DFT results

formula, system, theory, remark, result
amorphous In-Ga-Zn-O (In:Ga:Zn = 2:2:1), "O atom (neighbours Zn at 1.94 Å (which has 4 O), Zn at 1.97 Å (5 O), In at 2.04 Å (6 O)), defect-free, melt-quenched sample 8, broadened by 1 eV, energy scale aligned to the experimental peak of ZnO", LAK with a full core hole on r²SCAN geometries, such values missed their lab check; a learned potential made the glass, oxygen K-edge XAS onset (0.25 Mb cross-section threshold) 531.08 eV; center of gravity of the O K-edge absorption from 528 to 548 eV 538.63 eV; 1st peak energy in O K-XANES (of 5 peaks) 533.5 eV; absorption peak position E_peak at the O K edge (peak 2 of 5) 535.6 eV; energy of the 3rd of 5 peaks in the O K-edge XAS spectrum 537.9 eV; O K-edge XAS peak position (4th of 5 peaks) 539.4 eV
amorphous In-Ga-Zn-O (In:Ga:Zn = 2:1:3), "O atom (neighbours Zn at 2.00 Å (which has 4 O), In at 2.12 Å (5 O), In at 2.20 Å (4 O), Zn at 2.27 Å (5 O); 2.88 Å from the defect) at an O vacancy (charge 0; the missing O was bonded to 3 In and 1 Zn; nearest metals Zn at 1.9 Å, In at 1.9 Å, In at 2.1 Å, In at 2.3 Å and Ga at 3.3 Å), broadening width 1 eV, energies corrected to reproduce the experimental peak in ZnO", r²SCAN with half a core hole, such values missed their lab check; a learned potential made the glass, oxygen K-edge XAS onset (0.25 Mb cross-section threshold) 530.27 eV; center of gravity of the O K-edge absorption from 528 to 548 eV 538.16 eV; 1st peak energy in O K-XANES (of 5 peaks) 531.3 eV; absorption peak position E_peak at the O K edge (peak 2 of 5) 533.8 eV; energy of the 3rd of 5 peaks in the O K-edge XAS spectrum 537.2 eV; O K-edge XAS peak position (4th of 5 peaks) 539.2 eV
amorphous In-Ga-Zn oxide (In:Ga:Zn = 2:1:1), "O atom (neighbours Ga at 1.89 Å (which has 4 O), In at 2.09 Å (5 O), In at 2.11 Å (5 O)), defect-free, quenched sample 6, 1 eV broadening, energy scale calibrated to ZnO's measured peak", LAK with a full core hole on r²SCAN geometries, such values missed their lab check; a learned potential made the glass, oxygen K-edge XAS onset (0.25 Mb cross-section threshold) 531.80 eV; center of gravity of the O K-edge absorption from 528 to 548 eV 538.53 eV; 1st peak energy in O K-XANES (of 3 peaks) 533.0 eV; absorption peak position E_peak at the O K edge (peak 2 of 3) 536.1 eV; energy of the 3rd of 3 peaks in the O K-edge XAS spectrum 537.8 eV
a-Ga-Zn-O (cation ratio Ga:Zn = 2:1), "O atom (of a hydroxyl; neighbours Ga at 1.89 Å (which has 4 O), Zn at 2.15 Å (4 O), Zn at 2.15 Å (5 O); H at 0.977 Å; 0.98 Å from the defect) at interstitial H (charge +1; as a hydroxyl; nearest metals Ga at 2.3 Å, Zn at 2.6 Å, Zn at 2.6 Å, Ga at 3.1 Å and Zn at 3.1 Å), broadening width 1 eV, energies corrected to reproduce the experimental peak in ZnO", r²SCAN with a full core hole, such values missed their lab check; a learned potential made the glass, oxygen K-edge XAS onset (0.25 Mb cross-section threshold) 534.25 eV; center of gravity of the O K-edge absorption from 528 to 548 eV 539.28 eV; 1st peak energy in O K-XANES (of 2 peaks) 536.4 eV; absorption peak position E_peak at the O K edge (peak 2 of 2) 543.9 eV
amorphous In-Ga-Zn-O (In:Ga:Zn = 2:3:1), "O atom (neighbours Ga at 1.87 Å (which has 4 O), In at 2.15 Å (5 O), In at 2.18 Å (6 O); 2.6 Å from the defect) at an O vacancy (charge +2; the missing O was bonded to 1 In and 2 Ga; nearest metals Ga at 2.2 Å, In at 2.3 Å, Ga at 2.4 Å, Ga at 3.4 Å and Zn at 3.5 Å), broadening width 1 eV, energies corrected to reproduce the experimental peak in ZnO", r²SCAN with a full core hole, such values missed their lab check; a learned potential made the glass, oxygen K-edge XAS onset (0.25 Mb cross-section threshold) 531.52 eV; center of gravity of the O K-edge absorption from 528 to 548 eV 538.32 eV; 1st peak energy in O K-XANES (of 2 peaks) 532.7 eV; absorption peak position E_peak at the O K edge (peak 2 of 2) 537.8 eV
a-In-Zn-O (cation ratio In:Zn = 1:5), "O atom (neighbours Zn at 2.03 Å (which has 4 O), In at 2.15 Å (5 O), In at 2.21 Å (5 O), In at 2.28 Å (6 O); 2.7 Å from the defect) at an O vacancy (charge 0; the missing O was bonded to 1 In and 3 Zn; nearest metals Zn at 1.7 Å, Zn at 1.8 Å, Zn at 2.1 Å, In at 2.2 Å and Zn at 2.9 Å), broadening width 1 eV, energies corrected to reproduce the experimental peak in ZnO", r²SCAN with half a core hole, such values missed their lab check; a learned potential made the glass; it may ionize in a larger cell, oxygen K-edge XAS onset (0.25 Mb cross-section threshold) 530.89 eV; center of gravity of the O K-edge absorption from 528 to 548 eV 538.09 eV; 1st peak energy in O K-XANES (of 3 peaks) 532.5 eV; absorption peak position E_peak at the O K edge (peak 2 of 3) 537.7 eV; energy of the 3rd of 3 peaks in the O K-edge XAS spectrum 541.9 eV
amorphous In-Ga-Zn oxide (In:Ga:Zn = 1:1:2), "O atom (neighbours Zn at 1.82 Å (which has 4 O), Zn at 1.91 Å (4 O), In at 2.14 Å (6 O)), defect-free, quenched sample 8, 1 eV broadening, energy scale calibrated to ZnO's measured peak", LAK with a full core hole on r²SCAN geometries, such values missed their lab check; a learned potential made the glass, oxygen K-edge XAS onset (0.25 Mb cross-section threshold) 531.41 eV; center of gravity of the O K-edge absorption from 528 to 548 eV 538.54 eV; 1st peak energy in O K-XANES (of 6 peaks) 533.0 eV; absorption peak position E_peak at the O K edge (peak 2 of 6) 535.0 eV; energy of the 3rd of 6 peaks in the O K-edge XAS spectrum 536.8 eV; O K-edge XAS peak position (4th of 6 peaks) 539.9 eV
a-In-Zn-O (cation ratio In:Zn = 2:1), "O atom (neighbours Zn at 2.17 Å (which has 5 O), In at 2.27 Å (5 O), In at 2.28 Å (5 O), In at 2.30 Å (5 O), In at 2.31 Å (6 O); 2.33 Å from the defect) at an O vacancy (charge 0; the missing O was bonded to 3 In; nearest metals In at 1.7 Å, In at 2.3 Å, In at 2.5 Å, In at 3.0 Å and In at 3.2 Å), broadening width 1 eV, energies corrected to reproduce the experimental peak in ZnO", LAK with a full core hole on r²SCAN geometries, such values missed their lab check; a learned potential made the glass; the structure isn't a minimum in HSE06, oxygen K-edge XAS onset (0.25 Mb cross-section threshold) 531.37 eV; center of gravity of the O K-edge absorption from 528 to 548 eV 537.97 eV; 1st peak energy in O K-XANES (of 3 peaks) 533.5 eV; absorption peak position E_peak at the O K edge (peak 2 of 3) 539.3 eV; energy of the 3rd of 3 peaks in the O K-edge XAS spectrum 541.7 eV
amorphous In-Ga oxide (In:Ga = 1:2), "O atom (neighbours Ga at 1.87 Å (which has 5 O), Ga at 2.06 Å (5 O), In at 2.24 Å (5 O), In at 2.51 Å (6 O)), defect-free, quenched sample 5, 1 eV broadening, energy scale calibrated to ZnO's measured peak", r²SCAN with a full core hole, such values missed their lab check; a learned potential made the glass, oxygen K-edge XAS onset (0.25 Mb cross-section threshold) 532.26 eV; center of gravity of the O K-edge absorption from 528 to 548 eV 538.27 eV; 1st peak energy in O K-XANES (of 3 peaks) 533.9 eV; absorption peak position E_peak at the O K edge (peak 2 of 3) 535.8 eV; energy of the 3rd of 3 peaks in the O K-edge XAS spectrum 537.5 eV
a-In-Zn-O (cation ratio In:Zn = 1:2), "O atom (neighbours Zn at 2.02 Å (which has 4 O), In at 2.12 Å (5 O), Zn at 2.16 Å (5 O), In at 2.19 Å (4 O); 2.85 Å from the defect) at an O vacancy (charge 0; the missing O was bonded to 2 In and 1 Zn; nearest metals Zn at 1.6 Å, In at 1.7 Å, In at 1.8 Å, In at 3.3 Å and Zn at 3.6 Å), broadening width 1 eV, energies corrected to reproduce the experimental peak in ZnO", r²SCAN with a full core hole, such values missed their lab check; a learned potential made the glass, oxygen K-edge XAS onset (0.25 Mb cross-section threshold) 531.16 eV; center of gravity of the O K-edge absorption from 528 to 548 eV 538.39 eV; 1st peak energy in O K-XANES (of 5 peaks) 532.2 eV; absorption peak position E_peak at the O K edge (peak 2 of 5) 534.4 eV; energy of the 3rd of 5 peaks in the O K-edge XAS spectrum 537.1 eV; O K-edge XAS peak position (4th of 5 peaks) 540.7 eV
amorphous Ga-Zn oxide (Ga:Zn = 1:1), "mean spectrum of 8 random O atoms, defect-free, quenched sample 8, 1 eV broadening, energy scale calibrated to ZnO's measured peak", r²SCAN with a full core hole, such values missed their lab check; a learned potential made the glass, oxygen K-edge XAS onset (0.25 Mb cross-section threshold) 532.54 eV; center of gravity of the O K-edge absorption from 528 to 548 eV 538.54 eV; oxygen K-shell absorption peak energy Ep (only peak) 534.8 eV
amorphous In-Zn oxide (In:Zn = 1:1), "O atom (neighbours Zn at 2.05 Å (which has 4 O), In at 2.12 Å (6 O), In at 2.15 Å (5 O), In at 2.31 Å (7 O)), defect-free, quenched sample 7, 1 eV broadening, energy scale calibrated to ZnO's measured peak", r²SCAN with half a core hole, such values missed their lab check; a learned potential made the glass, oxygen K-edge XAS onset (0.25 Mb cross-section threshold) 531.27 eV; center of gravity of the O K-edge absorption from 528 to 548 eV 538.53 eV; 1st peak energy in O K-XANES (of 4 peaks) 533.4 eV; absorption peak position E_peak at the O K edge (peak 2 of 4) 536.3 eV; energy of the 3rd of 4 peaks in the O K-edge XAS spectrum 539.7 eV; O K-edge XAS peak position (4th of 4 peaks) 546.1 eV
"InGaZnO4 (amorphous, quench rate = 270 K/ps)", "O atom (neighbours Ga at 1.89 Å (which has 4 O), Ga at 1.97 Å (4 O), In at 2.16 Å (4 O); 2.27 Å from the defect) at an O vacancy (charge +2; the missing O was bonded to 2 In and 1 Ga; nearest metals Ga at 2.1 Å, In at 2.4 Å, In at 2.8 Å, Ga at 3.5 Å and In at 3.8 Å), broadening width 1 eV, energies corrected to reproduce the experimental peak in ZnO", r²SCAN with a full core hole, such values missed their lab check; a learned potential made the glass; includes a lasting rearrangement of the glass, oxygen K-edge XAS onset (0.25 Mb cross-section threshold) 531.96 eV; center of gravity of the O K-edge absorption from 528 to 548 eV 538.65 eV; 1st peak energy in O K-XANES (of 3 peaks) 534.5 eV; absorption peak position E_peak at the O K edge (peak 2 of 3) 540.6 eV; energy of the 3rd of 3 peaks in the O K-edge XAS spectrum 544.0 eV
amorphous In-Zn oxide (In:Zn = 5:1), "O atom (neighbours Zn at 1.90 Å (which has 4 O), In at 2.09 Å (6 O), In at 2.22 Å (6 O)), defect-free, quenched sample 6, 1 eV broadening, energy scale calibrated to ZnO's measured peak", r²SCAN with half a core hole, such values missed their lab check; a learned potential made the glass, oxygen K-edge XAS onset (0.25 Mb cross-section threshold) 530.97 eV; center of gravity of the O K-edge absorption from 528 to 548 eV 538.21 eV; 1st peak energy in O K-XANES (of 3 peaks) 533.0 eV; absorption peak position E_peak at the O K edge (peak 2 of 3) 536.6 eV; energy of the 3rd of 3 peaks in the O K-edge XAS spectrum 538.9 eV
amorphous In-Ga oxide (In:Ga = 1:5), "O atom (neighbours Ga at 1.82 Å (which has 4 O), Ga at 1.87 Å (5 O), Ga at 2.01 Å (5 O)), defect-free, quenched sample 2, 1 eV broadening, energy scale calibrated to ZnO's measured peak", r²SCAN with half a core hole, such values missed their lab check; a learned potential made the glass, oxygen K-edge XAS onset (0.25 Mb cross-section threshold) 532.94 eV; center of gravity of the O K-edge absorption from 528 to 548 eV 539.45 eV; 1st peak energy in O K-XANES (of 3 peaks) 535.8 eV; absorption peak position E_peak at the O K edge (peak 2 of 3) 539.9 eV; energy of the 3rd of 3 peaks in the O K-edge XAS spectrum 544.0 eV
amorphous In2O3, "O atom (of a hydroxyl; neighbours In at 2.14 Å (which has 5 O), In at 2.27 Å (6 O), In at 2.42 Å (6 O); H at 1.015 Å; 1.02 Å from the defect) at interstitial H (charge +1; as a hydroxyl; nearest metals In at 2.5 Å, In at 2.6 Å, In at 2.7 Å, In at 2.8 Å and In at 2.9 Å), 1 eV broadening, energy scale calibrated to ZnO's measured peak", LAK with a full core hole on r²SCAN geometries, such values missed their lab check; a learned potential made the glass, oxygen K-edge XAS onset (0.25 Mb cross-section threshold) 533.30 eV; center of gravity of the O K-edge absorption from 528 to 548 eV 539.09 eV; 1st peak energy in O K-XANES (of 2 peaks) 535.1 eV; absorption peak position E_peak at the O K edge (peak 2 of 2) 538.6 eV
amorphous-phase Ga2O3, "O atom (neighbours Ga at 1.84 Å (which has 4 O), Ga at 1.86 Å (4 O), Ga at 1.98 Å (3 O); 2.16 Å from the defect) at an O vacancy (charge 0; the missing O was bonded to 3 Ga; nearest metals Ga at 1.4 Å, Ga at 1.6 Å, Ga at 2.3 Å, Ga at 3.1 Å and Ga at 3.6 Å), broadening width 1 eV, energies corrected to reproduce the experimental peak in ZnO", r²SCAN with a full core hole, such values missed their lab check; a learned potential made the glass, oxygen K-edge XAS onset (0.25 Mb cross-section threshold) 532.61 eV; center of gravity of the O K-edge absorption from 528 to 548 eV 538.79 eV; 1st peak energy in O K-XANES (of 3 peaks) 534.5 eV; absorption peak position E_peak at the O K edge (peak 2 of 3) 538.1 eV; energy of the 3rd of 3 peaks in the O K-edge XAS spectrum 542.7 eV
amorphous In-Ga-Zn-O (In:Ga:Zn = 1:4:1), "O atom (neighbours Ga at 1.91 Å (which has 4 O), Zn at 1.98 Å (4 O), In at 2.12 Å (6 O), In at 2.24 Å (5 O)), defect-free, melt-quenched sample 7, broadened by 1 eV, energy scale aligned to the experimental peak of ZnO", LAK with a full core hole on r²SCAN geometries, such values missed their lab check; a learned potential made the glass, oxygen K-edge XAS onset (0.25 Mb cross-section threshold) 532.67 eV; center of gravity of the O K-edge absorption from 528 to 548 eV 538.53 eV; 1st peak energy in O K-XANES (of 2 peaks) 534.1 eV; absorption peak position E_peak at the O K edge (peak 2 of 2) 538.1 eV
a-Ga-Zn-O (cation ratio Ga:Zn = 1:2), "O atom (neighbours Ga at 1.88 Å (which has 4 O), Ga at 1.88 Å (4 O), Zn at 1.95 Å (4 O)), defect-free, melt-quenched sample 5, broadened by 1 eV, energy scale aligned to the experimental peak of ZnO", r²SCAN with half a core hole, such values missed their lab check; a learned potential made the glass, oxygen K-edge XAS onset (0.25 Mb cross-section threshold) 532.60 eV; center of gravity of the O K-edge absorption from 528 to 548 eV 539.17 eV; 1st peak energy in O K-XANES (of 3 peaks) 535.3 eV; absorption peak position E_peak at the O K edge (peak 2 of 3) 538.7 eV; energy of the 3rd of 3 peaks in the O K-edge XAS spectrum 542.1 eV
amorphous In-Ga oxide (In:Ga = 3:1), "random O atom, defect-free", r²SCAN with a full core hole, such values missed their lab check; a learned potential made the glass, "mean O K-edge absorption onset over 64 sites (cross-section threshold 0.25 Mb, 1 eV broadening, calibrated to the measured ZnO peak) 531.89 eV; O K-edge XANES onset energy (minimum across 64 sites, 0.25 Mb cross-section criterion, 1 eV broadening, energy scale aligned with the measured ZnO peak) 530.90 eV; 64-site maximum of the O K-shell photoabsorption threshold Eth (0.25 Mb crossing, 1 eV smearing, calibrated to the experimental ZnO peak position) 532.96 eV; site-to-site variation in the oxygen K-edge onset (1σ, 64 sites) 0.43 eV; onset energy of oxygen K-shell absorption (0.25 Mb crossing, 1 eV spectral broadening, calibrated with the measured ZnO peak, average of the 12 atoms with bonds to 2 In and 1 Ga) 531.80 eV; onset energy of oxygen K-shell absorption (0.25 Mb crossing, 1 eV spectral broadening, calibrated with the measured ZnO peak, average of the 6 atoms with bonds to 2 In and 2 Ga) 532.34 eV"
amorphous In-Ga-Zn-O (In:Ga:Zn = 3:2:1), "O atom (of a hydroxyl; neighbours In at 2.16 Å (which has 6 O), In at 2.30 Å (5 O), In at 2.37 Å (6 O); H at 0.979 Å; 0.98 Å from the defect) at interstitial H (charge +1; as a hydroxyl; nearest metals In at 2.5 Å, In at 2.5 Å, In at 2.6 Å, In at 3.1 Å and Ga at 3.3 Å), broadening width 1 eV, energies corrected to reproduce the experimental peak in ZnO", LAK with a full core hole on r²SCAN geometries, such values missed their lab check; a learned potential made the glass, oxygen K-edge XAS onset (0.25 Mb cross-section threshold) 533.30 eV; center of gravity of the O K-edge absorption from 528 to 548 eV 539.23 eV; 1st peak energy in O K-XANES (of 2 peaks) 535.9 eV; absorption peak position E_peak at the O K edge (peak 2 of 2) 539.6 eV
a-Ga-Zn-O (cation ratio Ga:Zn = 5:1), "O atom (neighbours Ga at 1.81 Å (which has 4 O), Ga at 1.90 Å (3 O), Zn at 1.96 Å (4 O); 3.1 Å from the defect) at an O vacancy (charge 0; the missing O was bonded to 3 Ga; nearest metals Ga at 1.5 Å, Ga at 1.5 Å, Ga at 2.4 Å, Ga at 2.9 Å and Ga at 3.3 Å), broadening width 1 eV, energies corrected to reproduce the experimental peak in ZnO", r²SCAN with a full core hole, such values missed their lab check; a learned potential made the glass, oxygen K-edge XAS onset (0.25 Mb cross-section threshold) 532.39 eV; center of gravity of the O K-edge absorption from 528 to 548 eV 538.73 eV; 1st peak energy in O K-XANES (of 3 peaks) 535.0 eV; absorption peak position E_peak at the O K edge (peak 2 of 3) 537.4 eV; energy of the 3rd of 3 peaks in the O K-edge XAS spectrum 547.3 eV
amorphous In-Ga-Zn-O (In:Ga:Zn = 4:1:1), "O atom (neighbours In at 2.09 Å (which has 5 O), In at 2.10 Å (5 O), In at 2.13 Å (5 O), In at 2.26 Å (5 O); 2.72 Å from the defect) at an O vacancy (charge 0; the missing O was bonded to 3 In and 2 Zn; nearest metals In at 1.5 Å, In at 2.3 Å, In at 2.4 Å, Zn at 2.4 Å and Zn at 2.5 Å), broadening width 1 eV, energies corrected to reproduce the experimental peak in ZnO", r²SCAN with a full core hole, such values missed their lab check; a learned potential made the glass, oxygen K-edge XAS onset (0.25 Mb cross-section threshold) 531.89 eV; center of gravity of the O K-edge absorption from 528 to 548 eV 538.43 eV; 1st peak energy in O K-XANES (of 3 peaks) 533.2 eV; absorption peak position E_peak at the O K edge (peak 2 of 3) 539.5 eV; energy of the 3rd of 3 peaks in the O K-edge XAS spectrum 546.5 eV
a-Ga-Zn-O (cation ratio Ga:Zn = 1:5), "O atom (neighbours Ga at 1.81 Å (which has 4 O), Zn at 1.91 Å (4 O), Zn at 2.01 Å (4 O)), defect-free, melt-quenched sample 2, broadened by 1 eV, energy scale aligned to the experimental peak of ZnO", LAK with a full core hole on r²SCAN geometries, such values missed their lab check; a learned potential made the glass, oxygen K-edge XAS onset (0.25 Mb cross-section threshold) 531.98 eV; center of gravity of the O K-edge absorption from 528 to 548 eV 538.35 eV; 1st peak energy in O K-XANES (of 2 peaks) 536.0 eV; absorption peak position E_peak at the O K edge (peak 2 of 2) 545.4 eV